With MACE-MPA-0 (machine-learned potential), we obtain for LaAsTe3 [P21/m, #11] (uniaxially strained by +1.5% along [100]) (remark: doubtful: it relaxed to a cell whose proportions differ from the given one's by over 8%) a strain energy per atom of 1.430 meV atom⁻¹ and a uniaxial stress (tension positive) of 0.969 GPa.
With HSE06, we obtain for SnNiPF [P4/mmm, #123] (external pressure of 12 GPa) (remark: doubtful: the cells may be in different spin or electronic states, so their differences needn't come from the stated change) a magnetic moment of 0.3 μB/atom.
Calculations on K2TlCrF6 [Fm-3m] with r2SCAN yield a max. atomic spin moment ms of 2.880 μ_B.
Calculations on antiperovskite Mn3AlN with SCAN yield a magnetic moment of 1.9 μB/atom.